First-principles data

Mn₅Co₆Si (Immm), neutral O at an interstitial site, 24-atom cell; PBEsol; near-Fermi-level density of states (DOS, window half-width ≈ 0.4 eV) 0.691 states/eV per atom; spin polarization P close to the Fermi level 58.90 %; total spin magnetic moment of the cell 41.72 μ_B; maximum spin magnetic moment on a single atom 2.971 μ_B
Ba2Pt3Ga (Pmm2), Si substituting for Ga, 1 in 4; r2SCAN; near-Fermi-level density of states (DOS, window half-width ≈ 0.4 eV) 0.466 states/eV per atom
GdCd₂ (P6/mmm); PBEsol; near-Fermi-level density of states (DOS, window half-width ≈ 0.4 eV) 1.355 states/eV per atom; spin polarization P close to the Fermi level -44.65 %; maximum spin magnetic moment on a single atom 7.231 μ_B
TaSe₂ (P6̄m2), substitutional Y on the Ta site (site 3 of 3), 25% Y; rVV10; near-Fermi-level density of states (DOS, window half-width ≈ 0.4 eV) 0.755 states/eV per atom
Pd13B2 (P-1), Cd substituting for Pd (site 6 of 7), 1 in 26; PBEsol; near-Fermi-level density of states (DOS, window half-width ≈ 0.4 eV) 0.846 states/eV per atom
SnGe₅ (P3̄m1), neutral Sn vacancy defect, 36-atom cell; r2SCAN; near-Fermi-level density of states (DOS, window half-width ≈ 0.4 eV) 0.168 states/eV per atom
WMoC (P3̄m1), neutral Mo on the W site, 24-atom cell; HISS; near-Fermi-level density of states (DOS, window half-width ≈ 0.4 eV) 0.387 states/eV per atom
MnNi₆Zn (P4/mmm), neutral Ni vacancy defect (site 2 of 2), 32-atom cell; PBEsol; near-Fermi-level density of states (DOS, window half-width ≈ 0.4 eV) 1.246 states/eV per atom; spin polarization P close to the Fermi level -4.26 %; total spin magnetic moment of the cell 20.89 μ_B; maximum spin magnetic moment on a single atom 3.063 μ_B
γ-TiAl (P4/mmm), substitutional Mo on the Ti site, 1 in 16; mTASK; near-Fermi-level density of states (DOS, window half-width ≈ 0.4 eV) 0.693 states/eV per atom
MnRh₂TeO₈ (P2/m), neutral Rh vacancy defect, 24-atom cell; HSE06; near-Fermi-level density of states (DOS, window half-width ≈ 0.4 eV) 0.052 states/eV per atom; spin polarization P close to the Fermi level 88.15 %; total spin magnetic moment of the cell 3 μ_B; maximum spin magnetic moment on a single atom 2.815 μ_B
PtIrGeSi₃ (Cm); r2SCAN+rVV10; near-Fermi-level density of states (DOS, window half-width ≈ 0.4 eV) 0.205 states/eV per atom
RhNiCuZn (F4̄3m), substitutional Co on the Cu site, 1 in 8; PBEsol; near-Fermi-level density of states (DOS, window half-width ≈ 0.4 eV) 1.141 states/eV per atom; spin polarization P close to the Fermi level -27.91 %; total spin magnetic moment of the cell 6.682 μ_B; maximum spin magnetic moment on a single atom 2.117 μ_B
TaS₂ (C2/m); rev-vdW-DF2; near-Fermi-level density of states (DOS, window half-width ≈ 0.4 eV) 0.485 states/eV per atom
tetragonal Cr₂B; r2SCAN-L; near-Fermi-level density of states (DOS, window half-width ≈ 0.4 eV) 0.827 states/eV per atom
Sc₂Ir₂O₇ (Fd3̄m), substitutional vanadium on the Ir site, 1 in 8; r2SCAN; near-Fermi-level density of states (DOS, window half-width ≈ 0.4 eV) 0.334 states/eV per atom; spin polarization P close to the Fermi level -34.58 %; total spin magnetic moment of the cell 4.037 μ_B; maximum spin magnetic moment on a single atom 0.595 μ_B
Hf2Cr3Al (R-3m); r2SCAN; near-Fermi-level density of states (DOS, window half-width ≈ 0.4 eV) 1.043 states/eV per atom
Fe₇Ni (R3̄m), neutral Fe vacancy defect (site 1 of 4), 32-atom cell; PBEsol; near-Fermi-level density of states (DOS, window half-width ≈ 0.4 eV) 1.107 states/eV per atom; spin polarization P close to the Fermi level -12.80 %; total spin magnetic moment of the cell 67.09 μ_B; maximum spin magnetic moment on a single atom 2.582 μ_B
TaW₃S₇Se (Pm); r2SCAN+SOC; near-Fermi-level density of states (DOS, window half-width ≈ 0.4 eV) 0.238 states/eV per atom
Co₅Ni₄ (I4/mmm), substitutional Au on the Co site (next to 8 Co and 4 Ni), 1 in 15; BEEF-vdW; near-Fermi-level density of states (DOS, window half-width ≈ 0.4 eV) 1.050 states/eV per atom; spin polarization P close to the Fermi level -67.40 %; maximum spin magnetic moment on a single atom 1.687 μ_B
Mg3Ir2Cu (C2/m); r2SCAN-L; near-Fermi-level density of states (DOS, window half-width ≈ 0.4 eV) 0.286 states/eV per atom
Hf3V2Se10 (P-1), Bi substituting for Se (site 4 of 5), 1 in 20; rVV10; near-Fermi-level density of states (DOS, window half-width ≈ 0.4 eV) 0.459 states/eV per atom; spin polarization P close to the Fermi level 60.26 %; total spin magnetic moment of the cell 5.981 μ_B; maximum spin magnetic moment on a single atom 1.561 μ_B
Hf2TiSe4Te2 (C2/m); r2SCAN+D3(BJ) (remark: doubtful); near-Fermi-level density of states (DOS, window half-width ≈ 0.4 eV) 0.273 states/eV per atom
ScHf₃N₂ (P3̄m1), neutral O at an interstitial site, 36-atom cell; r2SCAN; near-Fermi-level density of states (DOS, window half-width ≈ 0.4 eV) 0.579 states/eV per atom
Sc4AsSb3 (Cmmm), Se substituting for As, 1 in 4; HSE12; near-Fermi-level density of states (DOS, window half-width ≈ 0.4 eV) 0.128 states/eV per atom